First-principles data

Q: What does r²SCAN give for the (11-20) surface of hexagonal-diamond Ge (P63/mmc) (4.0 Å film, hydrogen-capped)?
A: The electron affinity is 2.49 eV.

Task: estimate the PBE+D3(BJ) result for CuSb2GaSe5 (P3m1, trigonal).
Answer: density of states within about 0.2 eV of the Fermi level 0.202 states/eV per atom